Simulation summary

RuLa₃Si₃(0 0 1) [C2/m], top layer LaSi, then LaSi; r2SCAN meta-GGA; work function: 2.5 eV
CoZn13 [C2/m], (100) surface, ending in Zn over 2 Zn; r2SCAN meta-GGA; work function: 4.3 eV
HgSnSe [P3m1], (0001) surface, ending in half a plane of Hg over Sn; r²SCAN+rVV10; work function: 3.4 eV
AlGa₃Co₄(1 0 0) [P4/mmm], top layer a half layer of Co, then Ga₃Al; r2SCAN meta-GGA; work function: 4.4 eV
HfNiAl [P-62m], (11-21) surface, ending in NiAl over Hf; r2SCAN meta-GGA; work function: 4.5 eV
Na6ZnSn2 [C2/m], (010) surface, ending in Na6ZnSn2 over Na6ZnSn2; r2SCAN meta-GGA; work function: 3.1 eV
Ca₁₉Sr(1 0 0) [P4/mmm], top layer 10 Ca, then SrCa₉; r2SCAN meta-GGA; work function: 2.8 eV
InMo6S8 [R-3], (01-12) surface, ending in S over half a plane of S and Mo; r2SCAN meta-GGA; work function: 5.4 eV